Calculated properties

compound & space group & case & theory & remark & result \\
\hline
La6TiNbBi10 & P-31m & +0.5% biaxial strain in the (0001) plane & PBEsol & doubtful & E_strain 0.311 meV per atom \\
Ce-Pt-In compound CePt4In & F-43m & ε_biax = -1% in the (001) plane & PBEsol & - & E_strain 2.851 meV per atom; average in-plane stress (tensile positive) -2.573 GPa \\
barium copper oxide (BaCuO2) & Cmmm & -0.8% uniaxial deformation along [010] & WC & - & E_strain 0.643 meV per atom; uniaxial stress σ (positive in tension) -1.732 GPa \\
Rh-Ni-Ag-In compound RhNiAgIn3 & Amm2 & ε_biax = +2% in the (001) plane & r2SCAN & doubtful & E_strain 7.560 meV per atom \\
magnesium mercury zinc telluride (MgHg2ZnTe4) & Pmm2 & [001] axis strained by -3%, remaining dimensions unchanged & optB88-vdW & - & E_strain 4.809 meV per atom; uniaxial stress σ (positive in tension) -1.508 GPa \\
TaWCo6 & Pmm2 & +1% biaxial strain in the (001) plane & EAM (force field) & - & E_strain 1.980 meV per atom; average in-plane stress (tensile positive) 2.572 GPa \\
Ti-Cu compound Ti2Cu3 & Cmcm & strained +4.5% in shear between [001] and [100] & EAM (force field) & doubtful: it relaxed to a cell whose proportions differ from the given one's by over 8% & E_strain 7.111 meV per atom; σ_shear 3.487 GPa \\
Mg-Sc-Li compound Mg2Sc2Li & I4/mmm & (100) plane strained biaxially by +3%, remaining dimensions unchanged & SevenNet-0 (machine-learned potential) & - & E_strain 12.22 meV per atom; average in-plane stress (tensile positive) 2.769 GPa \\
In6N5As & P31m & -1.6% uniaxial deformation along [11-20] & r2SCAN & - & E_strain 1.890 meV per atom; uniaxial stress σ (positive in tension) -2.098 GPa \\
cotunnite HfO2 & Pnma & +3% biaxial strain in the (001) plane, other dimensions held & SevenNet-0 (machine-learned potential) & - & E_strain 23.34 meV per atom; average in-plane stress (tensile positive) 11.41 GPa \\
scandium indium aluminum nitride (Sc2In3AlN6) & P3m1 & ε_biax = +3.6% in the (0001) plane & r2SCAN & - & E_strain 40.07 meV per atom; average in-plane stress (tensile positive) 14.86 GPa \\
Mn-Ni-Ga compound MnNi6Ga & P4/mmm & [001] axis strained by -2.4%, remaining dimensions unchanged & SevenNet-0 (machine-learned potential) & - & E_strain 3.998 meV per atom; uniaxial stress σ (positive in tension) -4.935 GPa \\
C14H14N4O6 & P-1 & +1.5% uniaxial deformation along [100] & rVV10 & - & E_strain 0.068 meV per atom; uniaxial stress σ (positive in tension) 0.160 GPa \\
ruthenium antimonide (RuSb) & Pnma & ε_biax = +0.8% in the (010) plane & CHGNet 0.3.0 (machine-learned potential) & doubtful: it relaxed to a cell whose proportions differ from the given one's by over 8% & E_strain 0.493 meV per atom; average in-plane stress (tensile positive) 0.438 GPa \\
indium gallium aluminum phosphide (InGaAl5P7) & R3m & (0001) plane strained biaxially by +2%, remaining dimensions unchanged & PET-OMat-S (machine-learned potential) & - & E_strain 9.868 meV per atom; average in-plane stress (tensile positive) 3.501 GPa \\
spinel Ge2SiN4 & - & ε_biax = -1.5% in the (001) plane & PET-OMat-S (machine-learned potential) & - & E_strain 6.573 meV per atom; average in-plane stress (tensile positive) -7.532 GPa \\
cadmium manganese telluride (CdMnTe2) & Cm & (001) plane strained biaxially by +2%, remaining dimensions unchanged & SevenNet-0 (machine-learned potential) & - & E_strain 6.672 meV per atom; average in-plane stress (tensile positive) 1.526 GPa \\
As2S3 & P-1 & +1.5% uniaxial deformation along [010] & PET-MAD-S 1.6+D3(BJ) (machine-learned potential) & - & E_strain 0.394 meV per atom; uniaxial stress σ (positive in tension) 0.277 GPa \\
Ag6SnSO8 & I41/amd & ε_biax = -1% in the (110) plane & r2SCAN & - & E_strain 0.857 meV per atom; average in-plane stress (tensile positive) -0.795 GPa \\
AuCu & Pm-3m & -1.2% biaxial strain in the (001) plane & r2SCAN & doubtful: the k-mesh, or the interpolation on it, may be too coarse & E_strain -2.208 meV per atom \\
manganese germanide (Mn2Ge) & P63/mmc & [0001] axis strained by -3%, remaining dimensions unchanged & PET-OMat-S (machine-learned potential) & - & E_strain 8.241 meV per atom; uniaxial stress σ (positive in tension) -7.305 GPa \\
Ba3SSe2 & P-3m1 & (11-20) plane strained biaxially by +2%, remaining dimensions unchanged & LDA & - & E_strain 7.841 meV per atom; average in-plane stress (tensile positive) 1.964 GPa \\
Li2SiO3 & Cmc21 & [010] axis strained by +3.6%, remaining dimensions unchanged & AM05 & - & E_strain 4.870 meV per atom; uniaxial stress σ (positive in tension) 4.043 GPa \\
Hg2Zn3S2Te3 & R3m & +3% uniaxial strain along [1-100] & MACE-MPA-0 (machine-learned potential) & - & E_strain 3.104 meV per atom; uniaxial stress σ (positive in tension) 1.122 GPa \\